Calculated properties

perovskite compound SrTiO3, epitaxial (111) film, -0.5% in-plane biaxial strain, P1 symmetry; DFT (PBEsol) (remark: not checked against measurements; its symmetry isn't settled); softest optical mode frequency at Γ (20 atoms per cell, LO-TO splitting not included): 28 1/cm; Gamma-point frequency of the top optical branch (20-atom cell, nonanalytic term omitted): 826 1/cm
a (001) superlattice of rock-salt MgO and BeO, 2 and 2 cation planes in turn, stress-free, space group P4/nmm; DFT (PBEsol) (remark: not checked against measurements; the rock-salt cell is probably only metastable; the structure is a saddle, not a minimum; a negative frequency is imaginary); softest optical mode frequency at Γ (16 atoms per cell, LO-TO splitting not included): -440 1/cm; Gamma-point frequency of the top optical branch (16-atom cell, nonanalytic term omitted): 910 1/cm
perovskite SrTiO3 with 3 La for Sr and 3 Al for Ti in 8 formula units, one quasi-random cell, stress-free, space group P1; DFT (PBEsol) (remark: not checked against measurements); softest optical mode frequency at Γ (40 atoms per cell, LO-TO splitting not included): 38 1/cm; Gamma-point frequency of the top optical branch (40-atom cell, nonanalytic term omitted): 808 1/cm
rutile-type TiO2, (111)-oriented film under -2% biaxial strain, space group Cm; DFT (PBEsol) (remark: not checked against measurements; its symmetry isn't settled); softest optical mode frequency at Γ (24 atoms per cell, LO-TO splitting not included): 11 1/cm; Gamma-point frequency of the top optical branch (24-atom cell, nonanalytic term omitted): 830 1/cm
rutile-phase TiO2 containing 2 Y in place of Ti and 1 vacant O site per 8 formula units, epitaxial (001) film at 0% biaxial strain, lowest in energy of the configurations tested, Imm2; DFT (PBEsol) (remark: not checked against measurements); softest optical mode frequency at Γ (23 atoms per cell, LO-TO splitting not included): 48 1/cm; Gamma-point frequency of the top optical branch (23-atom cell, nonanalytic term omitted): 809 1/cm
zirconium-alloyed rutile TiO2 containing 1 Zr in place of Ti per 8 formula units, (110)-oriented film under +2% biaxial strain, space group Cm; DFT (PBEsol) (remark: not checked against measurements; for one orientation of the dopants); softest optical mode frequency at Γ (24 atoms per cell, LO-TO splitting not included): 54 1/cm; Gamma-point frequency of the top optical branch (24-atom cell, nonanalytic term omitted): 792 1/cm
perovskite SrTiO3, (111) film clamped to the lattice of SrIrO3, space group Cc; DFT (PBEsol) (remark: not checked against measurements; its symmetry isn't settled); softest optical mode frequency at Γ (20 atoms per cell, LO-TO splitting not included): 27 1/cm; Gamma-point frequency of the top optical branch (20-atom cell, nonanalytic term omitted): 811 1/cm
Zr-doped CaTiO3 perovskite (6 Zr replacing Ti per 8 f.u.), one quasirandom arrangement, vanishing stress tensor, sp. gr. P21; DFT (PBEsol) (remark: not checked against measurements); softest optical mode frequency at Γ (40 atoms per cell, LO-TO splitting not included): 70 1/cm; Gamma-point frequency of the top optical branch (40-atom cell, nonanalytic term omitted): 772 1/cm